Calculated properties

amorphous InGaZnO$_4$, O atom (bonded to 2 In, 1 Ga and 1 Zn; to 2 In and 2 Ga without the defect; 3.10 Å from the defect) at an O vacancy (charge 0; the missing O was bonded to 1 In and 2 Ga; nearest metals Ga at 1.6 Å, Ga at 1.8 Å, In at 2.3 Å, Zn at 2.9 Å and Zn at 3.0 Å); HSE06 on r2SCAN geometries (remark: such values missed their lab check; a learned potential made the glass); electric quadrupole coupling constant C_Q of the O-17 nucleus -3.33 MHz